Ru4RhNi (space group P3m1, No. 156) by v2-sregTM => density of states within about 0.2 eV of the Fermi level 1.024 states/eV per atom